Simulation summary

According to r²SCAN, orthorhombic Hf<sub>3</sub>Co<sub>3</sub>Ni<sub>3</sub>In<sub>2</sub>Ga (Imm2) has a volume of 14.8 Å³ per atom.
At the MACE-MPA-0 (machine-learned potential) level, tetragonal K<sub>2</sub>NbRuO<sub>6</sub> (P4/mmm) shows a volume of 12.9 Å³ per atom.
According to HSEsol, tetragonal K<sub>2</sub>SrSnS<sub>4</sub> (I-42m) has a computed band gap of 3.35 eV.
At the rVV10 level, monoclinic SrGe<sub>2</sub>Cl<sub>6</sub> (C2/m) shows an electron effective mass of 0.60 electron masses.